| Formula | Symmetry | System | Theory | Remark | Electron affinity [eV] | expt. |
|---|---|---|---|---|---|---|
| zinc-blende ScN (110) surface | - | 5.1-Å-thick slab | HSE06 hybrid DFT | - | 2.02 | - |
| wurtzite CdTe | P63mc | (10-10) surface, 15.9 Å film | GGA-PBE | - | 4.02 | CdTe (F-43m): electron affinity = 4.5 eV (300 K) |
| orthorhombic ZnGeN2 (100) surface | - | 8.2-Å-thick slab | rSCAN | - | 4.29 | - |
| 3R-MoSe2 | - | two-dimensional (2D) nanosheet, 2 ML | DFT-LDA | doubtful | 4.05 | - |